{"compound": "orthorhombic Mg6Pd2In", "space_group": "Immm", "method": "r2SCAN", "average atomic basin volume of magnesium from Bader analysis [Å³]": 8.5, "average atomic basin volume of palladium from Bader analysis [Å³]": 41.2, "average atomic basin volume of indium from Bader analysis [Å³]": 48.6}
{"compound": "monoclinic CdMn2Br6", "space_group": "C2/m", "method": "r²SCAN+U+rVV10", "average atomic basin volume of cadmium from Bader analysis [Å³]": 16.6, "average atomic basin volume of manganese from Bader analysis [Å³]": 12.2, "average atomic basin volume of bromine from Bader analysis [Å³]": 34.4}
{"compound": "tetragonal Pr2Pd2Cd", "space_group": "P4/mbm", "method": "r2SCAN", "average atomic basin volume of praseodymium from Bader analysis [Å³]": 21.4, "average atomic basin volume of palladium from Bader analysis [Å³]": 25.1, "average atomic basin volume of cadmium from Bader analysis [Å³]": 27.5}
{"compound": "monoclinic SrPuO2Br", "space_group": "P2_1/m", "method": "r²SCAN+U", "average atomic basin volume of strontium from Bader analysis [Å³]": 18.8, "average atomic basin volume of plutonium from Bader analysis [Å³]": 21.9, "average atomic basin volume of oxygen from Bader analysis [Å³]": 16.0, "average atomic basin volume of bromine from Bader analysis [Å³]": 42.5}
{"compound": "tetragonal SrPtSi3", "space_group": "I4mm", "method": "r2SCAN", "average atomic basin volume of strontium from Bader analysis [Å³]": 17.0, "average atomic basin volume of platinum from Bader analysis [Å³]": 25.8, "average atomic basin volume of silicon from Bader analysis [Å³]": 16.6}
{"compound": "tetragonal Sc5MgNi4", "space_group": "P4/mmm", "method": "r2SCAN", "average atomic basin volume of scandium from Bader analysis [Å³]": 12.0, "average atomic basin volume of magnesium from Bader analysis [Å³]": 23.8, "average atomic basin volume of nickel from Bader analysis [Å³]": 22.1}
{"compound": "orthorhombic Y3CuSn2", "space_group": "Pnma", "method": "r2SCAN", "average atomic basin volume of yttrium from Bader analysis [Å³]": 18.5, "average atomic basin volume of copper from Bader analysis [Å³]": 22.5, "average atomic basin volume of tin from Bader analysis [Å³]": 39.0}
{"compound": "tetragonal Sr2CaPt4Sn3", "space_group": "P-4m2", "method": "r2SCAN", "average atomic basin volume of strontium from Bader analysis [Å³]": 19.8, "average atomic basin volume of calcium from Bader analysis [Å³]": 13.4, "average atomic basin volume of platinum from Bader analysis [Å³]": 29.4, "average atomic basin volume of tin from Bader analysis [Å³]": 22.9}
{"compound": "Cd3PtO2(BO3)2", "space_group": "C2/m", "method": "r2SCAN", "average atomic basin volume of cadmium from Bader analysis [Å³]": 14.1, "average atomic basin volume of platinum from Bader analysis [Å³]": 13.2, "average atomic basin volume of boron from Bader analysis [Å³]": 1.6, "average atomic basin volume of oxygen from Bader analysis [Å³]": 13.0}
{"compound": "hexagonal Hf4CuInC2", "space_group": "P-6m2", "method": "r2SCAN", "average atomic basin volume of hafnium from Bader analysis [Å³]": 13.8, "average atomic basin volume of copper from Bader analysis [Å³]": 21.0, "average atomic basin volume of indium from Bader analysis [Å³]": 27.3, "average atomic basin volume of carbon from Bader analysis [Å³]": 14.0}
{"compound": "cubic MgGa12", "space_group": "Im-3", "method": "r2SCAN", "average atomic basin volume of magnesium from Bader analysis [Å³]": 5.8, "average atomic basin volume of gallium from Bader analysis [Å³]": 19.2}
{"compound": "hexagonal LaFeAl9", "space_group": "P6_3/mmc", "method": "r2SCAN", "average atomic basin volume of lanthanum from Bader analysis [Å³]": 23.4, "average atomic basin volume of iron from Bader analysis [Å³]": 32.8, "average atomic basin volume of aluminum from Bader analysis [Å³]": 15.1}
{"compound": "tetragonal AuSn3Se2", "space_group": "I4/mmm", "method": "r²SCAN+rVV10", "average atomic basin volume of gold from Bader analysis [Å³]": 27.1, "average atomic basin volume of tin from Bader analysis [Å³]": 21.9, "average atomic basin volume of selenium from Bader analysis [Å³]": 27.8}
{"compound": "orthorhombic BeGeAsP", "space_group": "I2_12_12_1", "method": "r2SCAN", "average atomic basin volume of beryllium from Bader analysis [Å³]": 2.5, "average atomic basin volume of germanium from Bader analysis [Å³]": 17.4, "average atomic basin volume of arsenic from Bader analysis [Å³]": 27.8, "average atomic basin volume of phosphorus from Bader analysis [Å³]": 26.8}
{"compound": "PdAl6Si2", "space_group": "P-62m", "method": "r2SCAN", "average atomic basin volume of palladium from Bader analysis [Å³]": 32.0, "average atomic basin volume of aluminum from Bader analysis [Å³]": 9.2, "average atomic basin volume of silicon from Bader analysis [Å³]": 28.4}
{"compound": "rock-salt erbium arsenide", "method": "r2SCAN", "average atomic basin volume of erbium from Bader analysis [Å³]": 15.9, "average atomic basin volume of arsenic from Bader analysis [Å³]": 31.6}
{"compound": "Pt2AuIn", "space_group": "I4/mmm", "method": "r2SCAN", "average atomic basin volume of platinum from Bader analysis [Å³]": 18.2, "average atomic basin volume of gold from Bader analysis [Å³]": 17.3, "average atomic basin volume of indium from Bader analysis [Å³]": 13.5}
{"compound": "triclinic Mn(PF6)2", "space_group": "P-1", "method": "r²SCAN+U+rVV10", "average atomic basin volume of manganese from Bader analysis [Å³]": 10.0, "average atomic basin volume of phosphorus from Bader analysis [Å³]": 2.2, "average atomic basin volume of fluorine from Bader analysis [Å³]": 13.0}
{"compound": "rhombohedral Mg2Ni3Ge", "space_group": "R-3m", "method": "r2SCAN", "average atomic basin volume of magnesium from Bader analysis [Å³]": 5.7, "average atomic basin volume of nickel from Bader analysis [Å³]": 17.0, "average atomic basin volume of germanium from Bader analysis [Å³]": 18.2}
{"compound": "orthorhombic Ni2Cu3Ga8", "space_group": "Cmmm", "method": "r2SCAN", "average atomic basin volume of nickel from Bader analysis [Å³]": 13.7, "average atomic basin volume of copper from Bader analysis [Å³]": 13.5, "average atomic basin volume of gallium from Bader analysis [Å³]": 15.0}
{"compound": "orthorhombic Pt14CuGe", "space_group": "Cmmm", "method": "r2SCAN", "average atomic basin volume of platinum from Bader analysis [Å³]": 15.8, "average atomic basin volume of copper from Bader analysis [Å³]": 10.1, "average atomic basin volume of germanium from Bader analysis [Å³]": 11.8}
{"compound": "orthorhombic Y3Au4Al4", "space_group": "Immm", "method": "r2SCAN", "average atomic basin volume of yttrium from Bader analysis [Å³]": 15.6, "average atomic basin volume of gold from Bader analysis [Å³]": 33.8, "average atomic basin volume of aluminum from Bader analysis [Å³]": 9.5}
{"compound": "thortveitite-type cadmium pyroarsenate", "method": "r2SCAN", "average atomic basin volume of cadmium from Bader analysis [Å³]": 15.1, "average atomic basin volume of arsenic from Bader analysis [Å³]": 7.5, "average atomic basin volume of oxygen from Bader analysis [Å³]": 15.2}
{"compound": "orthorhombic ordered K0.75Na0.25H", "space_group": "Cmmm", "method": "r2SCAN", "average atomic basin volume of potassium from Bader analysis [Å³]": 23.1, "average atomic basin volume of sodium from Bader analysis [Å³]": 11.6, "average atomic basin volume of hydrogen from Bader analysis [Å³]": 20.6}